DFT results

| Formula | Space group | Theory | Result |
|---|---|---|---|
| CoNiGa2 | P4/mmm, No. 123 | r2SCAN meta-GGA | E_form -0.28 eV per atom |
| Hg2SnSiP4 | I-4 | HSE06 hybrid DFT | calculated electronic band gap 1.20 eV |